## H/Si(001)-(2×1) surface, reaction SnCl2(g) + H* → SnHCl2* (insertion in a surface bond) at a surface Si atom, 2.36 nm² cell
r2SCAN+rVV10 results
length of the new Sn-Si bond in the product: 2.57 Å
length of the new Sn-H bond in the product: 1.71 Å